| Crystal | Space group | Method | Bulk modulus [GPa] | experiment |
|---|---|---|---|---|
| YV6Ge6 | P6/mmm | r²SCAN | 156 | - |
| monoclinic InGaO3 | - | r²SCAN | 153 | - |
| Ca3Pd6Sn5 | Pmmn | r²SCAN | 89 | - |
| CsY2CuS4 | Cmcm | r²SCAN+rVV10 | 61 | - |
| SrBi2O6 | P-31m | r²SCAN+rVV10 | 86 | - |
| α-NbO2 | I41/a | r²SCAN | 237 | bulk modulus = 235 GPa |
| Y7Ta3O18 | P-1 | r²SCAN | 171 | - |
| SrAu5In | I-4m2 | r²SCAN+rVV10 | 107 | - |